Simulation summary

Ti<sub>2</sub>Co<sub>3</sub>NiAl<sub>6</sub> (I4mm)
functional: PBEsol+SOC
calculated bandgap: 0.00 eV

GeSi<sub>4</sub>C (Imm2), same cell size and shape as SnSi<sub>4</sub>C
functional: PET-OMat-S (machine-learned potential)
lowest Γ-point phonon frequency excluding acoustic modes (imaginary reported as negative): 124.7 1/cm